Simulation summary

Calculations on Sr4Bi2ScAlO12 in P-1, no. 2 (against: water) with G0W0 from r2SCAN yield a one-shot GW band gap of 3.60 eV.
Calculations on the ZrTa2C(041) surface in Cmmm, no. 65 with r2SCAN meta-GGA yield an electron work function of 3.18 eV.